{"compound": "Sc3MgRu2", "space_group": "P4/mmm", "method": "DFT-HSE06", "remark": "not checked against measurements", "combined area of the spin-up and spin-down Fermi surfaces [Å⁻²]": 24.6, "Fermi velocity averaged over the Fermi surface [×10⁵ m/s]": 5.90, "DOS at E_F [states/(eV atom)]": 0.540}
{"compound": "Ir", "space_group": "Fm-3m, #225", "system": "Fe_Ir at the (111) intrinsic stacking fault", "method": "DFT-r2SCAN", "net atomic charge of Fe from Bader analysis, site nearest the fault plane [e]": 0.89, "d_NN(Fe), site closest to fault plane [Å]": 2.699, "net atomic charge of Fe from Bader analysis, far from the fault [e]": 0.89, "Fe nearest-neighbour distance far from the fault plane [Å]": 2.699, "relaxation volume far from the fault [Å³]": -1.5}